Compound & System & Functional & Remark & Result \\
\hline
Si-terminated MnP-type RhSi(011) with an adlayer of CH2CHCH2 (axes b < a < c) & A = 1.58 nm² & rev-vdW-DF2 & not checked against measurements; lies above a mixture of thinner and denser layers in rev-vdW-DF2 & mean formation energy per adsorbate (6.9 per nm², against CH4(g) and H2(g)) 2.98 eV \\
an adlayer of atomic O on Ru(10-11) & 0.93 nm² cell & r2SCAN+rVV10//rev-vdW-DF2 & the surface itself rearranges; a forced packing, past saturation & mean formation energy per adsorbate (16.2 per nm², against O2(g)) -2.05 eV \\